DFT results

* AgRbCs2F6 (space group No. 225): DFT (PBEsol) lattice parameter along the a axis 9.336 angstrom
* In3AsSb2 (space group No. 8), Te replacing Sb, under +2.25% of biaxial strain in the (001) plane, 1 in 10: DFT (PBEsol) lattice parameter along the a axis 7.755 angstrom, unit-cell parameter b 13.84 angstrom, cell parameter along the c axis 4.615 angstrom, avg. dopant–NN distance (4 neighbors) 2.941 angstrom, relative change in mean atomic volume 0.740 %
* TaRbCs2O8 (space group No. 121), N replacing O (7-fold site), 1 in 16: DFT-LDA lattice parameter along the a axis 7.219 angstrom, cell parameter along the c axis 7.734 angstrom, avg. dopant–NN distance 1.355 angstrom, relative change in mean atomic volume 0.803 %
* CaMg2 (space group P63/mmc): DFT (r2SCAN) lattice parameter along the a axis 6.272 angstrom, cell parameter along the c axis 9.956 angstrom; vs measured: a = 6.23 Å (hP12)
* Re7B3 (space group No. 186), W replacing Re (site 3 of 3), 3.57% W: DFT (PBEsol) lattice parameter along the a axis 7.489 angstrom, cell parameter along the c axis 4.892 angstrom, avg. dopant–NN distance (2 neighbors) 2.278 angstrom, relative change in mean atomic volume 0.225 %
* Sn4S5Te2Se (space group No. 8), I replacing Te, 25% I: DFT (r2SCAN) lattice parameter along the a axis 13.28 angstrom, unit-cell parameter b 7.671 angstrom, cell parameter along the c axis 7.865 angstrom, avg. dopant–NN distance (4 neighbors) 3.199 angstrom, relative change in mean atomic volume 0.533 %
* AlZr3Ti2 (space group No. 155): DFT (PBEsol) lattice parameter along the a axis 5.272 angstrom, cell parameter along the c axis 14.55 angstrom
* InGaSe2, sheet: DFT (PBEsol) lattice parameter along the a axis 3.862 angstrom, average nearest-neighbour interatomic distance 2.553 angstrom, thickness between the outermost atoms 5.088 angstrom, avg. distance from Ga to its 4 NNs 2.525 angstrom